Simulation summary

According to r2SCAN+U+rVV10 fit to orders, K2MnCl6 (potassium hexachloromanganate(IV)) (Fm-3m) has a magnon bandwidth by the fit to orders of 3 meV, a Curie-Weiss temperature by the fit to orders of -28 K and a magnon speed by the fit to orders of 2.3 km/s. When it is measured, the Curie-Weiss temperature is -35 K (K2PtCl6 type, powder, magnetic susceptibility).
According to r2SCAN+rVV10, As3RbZn3 (Pm-3n) has a density of 5.06 g/cm³, an energy above competing phases of 75 meV/atom, a cohesive energy of 2.47 eV/atom and a states at Fermi level of 0.49 per eV per atom.